First-principles data

Hf0.5Zr0.5O2:Ge (6.25 cat%) in the monoclinic P21/c phase (in-plane lattice fixed to the polar phase's (111) plane at +3% biaxial strain, most stable orientation of this phase, one Hf15Zr15Ge2O64 special quasirandom structure) was studied in r2SCAN+rVV10, where its mean Born effective charge of Ge equals 4.45 e, its mean Born effective charge of Hf equals 5.18 e, its mean Born effective charge of Zr equals 5.27 e and its mean Born effective charge of O equals -2.59 e.
germanium-doped tetragonal-phase ZrO2 (P42/nmc), doping level 6.25% of cation sites (in-plane lattice fixed to the polar phase's (001) plane at +1% biaxial strain, most stable orientation of this phase, one Zr30Ge2O64 special quasirandom structure) was studied in r2SCAN+rVV10 (remark: the tetragonal cell is distorted, and is tetragonal only on average), where its mean Born effective charge of Ge equals 3.96 e, its mean Born effective charge of Zr equals 5.35 e and its mean Born effective charge of O equals -2.63 e.
Within r2SCAN+rVV10, P42/nmc-phase ZrO2 with 3.12% Ge cation substitution and uncompensated vacancies on 1.56% of the O sites (fully relaxed, single Zr31GeO63 SQS) is found to have a mean Born effective charge of Ge of 2.84 e, a mean Born effective charge of Zr of 5.45 e and a mean Born effective charge of O of -2.73 e.